Q: What does DFT-r2SCAN give for C54 TiGe2 in Fddd (-1.5% biaxial strain in the (001) plane)?
A: The N(E) within ~0.2 eV of E_F is 0.343 states/eV per atom, the elastic strain energy is 5.668 meV atom⁻¹ and the mean in-plane stress (negative in compression) is -3.662 GPa.

Task: estimate the DFT-PBEsol result for Na3LiZn2S4 in Imm2 (at 20 GPa).
Answer: m_e* 0.31 m_0